Relaxed structures from a DFT study of the reaction SiH2I2* → SiHI2* + H* on Ni/Si-terminated NiSi(111) precovered with 1.9 Me-amd per nm²

They can include metastable forms and reference structures, such as a clean host or a free molecule. Learned potentials proposed many of the starting structures, and made any amorphous part.

A slab (C12H27N6Ni56Si64), relaxed in rev-vdW-DF2 with the first 68 atoms held:
165
Lattice="12.7812 0 0 -2.3901 12.0786 0 0 0 25" pbc="T T F"
Si 12.391 1.375 6
Si 5.402 4.395 6
Si 11.195 7.415 6
Si 4.207 10.434 6
Ni 7.761 0.351 6.214
Ni 0.773 3.371 6.214
Ni 6.566 6.391 6.214
Ni -0.422 9.41 6.214
Si 2.795 2.331 6.349
Si 8.588 5.351 6.349
Si 1.6 8.37 6.349
Si 7.393 11.39 6.349
Si 8.068 2.721 6.425
Si 1.08 5.741 6.425
Si 6.873 8.76 6.425
Si -0.115 11.78 6.425
Ni 10.09 1.681 6.56
Ni 3.102 4.701 6.56
Ni 8.895 7.721 6.56
Ni 1.907 10.74 6.56
Si 5.46 0.657 6.774
Si 11.253 3.677 6.774
Si 4.265 6.697 6.774
Si 10.058 9.716 6.774
Ni 4.741 2.824 7.511
Ni 10.534 5.844 7.511
Ni 3.546 8.863 7.511
Ni 9.339 11.883 7.511
Ni 1.213 1.257 7.78
Ni 7.007 4.277 7.78
Ni 0.018 7.296 7.78
Ni 5.811 10.316 7.78
Si 7.483 0.404 8.517
Si 0.494 3.424 8.517
Si 6.288 6.443 8.517
Si -0.701 9.463 8.517
Ni 8.646 2.4 8.731
Ni 1.658 5.42 8.731
Ni 7.451 8.439 8.731
Ni 0.463 11.459 8.731
Si 10.668 1.36 8.866
Si 3.16 1.75 8.942
Si 3.68 4.379 8.866
Si 8.953 4.77 8.942
Si 9.473 7.399 8.866
Si 1.965 7.789 8.942
Si 2.485 10.419 8.866
Si 7.758 10.809 8.942
Ni 5.182 0.71 9.077
Ni 10.975 3.73 9.077
Ni 3.987 6.749 9.077
Ni 9.78 9.769 9.077
Si 6.345 2.706 9.291
Si -0.643 5.725 9.291
Si 5.15 8.745 9.291
Si -1.838 11.765 9.291
Ni -0.167 1.853 10.028
Ni 5.627 4.873 10.028
Ni -1.362 7.892 10.028
Ni 4.432 10.912 10.028
Ni 9.087 0.286 10.296
Ni 2.099 3.305 10.296
Ni 7.892 6.325 10.296
Ni 0.903 9.345 10.296
Si 8.368 2.453 11.033
Si 1.38 5.472 11.033
Si 7.173 8.492 11.033
Si 0.185 11.512 11.033
Ni 9.548 4.444 11.227
Ni 8.338 10.482 11.214
Ni 3.716 1.455 11.269
Ni 2.561 7.476 11.271
Si 5.735 0.378 11.405
Si 11.554 3.368 11.422
Si 4.581 6.433 11.411
Si 10.31 9.403 11.406
Si 11.057 0.734 11.472
Si 4.027 3.835 11.456
Ni -0.908 5.728 11.55
Si 9.843 6.782 11.465
Si 2.85 9.838 11.476
Ni 6.052 2.752 11.586
Ni 4.868 8.786 11.573
Ni -2.095 11.758 11.584
Si 1.414 1.737 11.743
Si 0.281 7.731 11.703
Si 6.062 10.777 11.743
Si 7.247 4.751 11.764
Ni 7.677 0.876 12.525
Ni -0.551 9.908 12.572
Ni 0.653 3.955 12.67
Ni 6.422 6.962 12.749
Ni 9.927 2.239 12.8
Ni 1.735 11.412 12.819
Ni 2.989 5.388 12.912
Ni 8.743 8.277 12.863
Si 3.323 1.371 13.631
Si 9.256 4.298 13.61
Si 7.994 10.338 13.614
Ni 11.6 0.318 13.703
Ni 4.478 3.441 13.672
Ni 10.394 6.359 13.689
Si 2.286 7.46 13.681
Ni 3.32 9.552 13.735
Ni -0.075 7.597 13.838
Ni 1.012 1.668 13.903
Si 6.408 2.297 13.944
Ni 6.897 4.531 13.924
Ni 5.626 10.726 13.886
Si 11.799 2.726 13.972
Si 10.702 8.664 13.963
Si -1.398 11.517 14.027
Si 3.682 11.907 14.009
Si -0.362 5.357 14.148
Si 4.922 5.766 14.104
Si 5.307 8.49 14.135
Si 9.35 0.462 14.2
Si 2.269 3.623 14.239
Si 1.074 9.652 14.18
Si 8.166 6.455 14.272
N 10.773 9.39 15.575
N 0.359 10.025 15.735
C -1.029 10.51 15.72
N 0.017 5.207 16.007
N 5.049 5.981 15.973
N 5.53 8.262 15.986
N 1.883 3.747 16.054
H 4.581 3.961 16.109
H 11.031 6.321 16.122
H 9.091 8.354 16.244
H 5.452 10.338 16.194
H 3.116 2.058 16.251
C 9.672 9.253 16.51
H 8.976 10.117 16.474
C 5.475 7.08 16.607
C 0.945 4.51 16.663
C 5.029 4.737 16.741
C -0.977 5.944 16.806
H 1.895 9.091 16.798
C 5.731 9.463 16.801
H -2.283 11.893 16.833
C 2.509 2.708 16.894
C -1.315 11.382 16.935
H 1.861 0.065 16.998
H 6.046 4.388 16.991
C 0.928 9.581 16.996
H 6.785 9.593 17.096
H -0.528 6.814 17.314
H 1.738 2.091 17.376
H 11.317 5.288 17.544
H 0.272 8.852 17.511
H 10.026 9.132 17.549
H 3.17 3.125 17.666
H 4.437 4.856 17.662
H 5.091 9.45 17.697
H 1.115 10.421 17.69
H -1.314 10.811 17.879
C 5.915 6.972 18.044
C 0.922 4.537 18.173
H 6.487 6.049 18.196
H 6.545 7.818 18.332
H 0.628 5.526 18.539
H 0.19 3.809 18.563
H 1.898 4.291 18.599
H 5.049 6.942 18.726
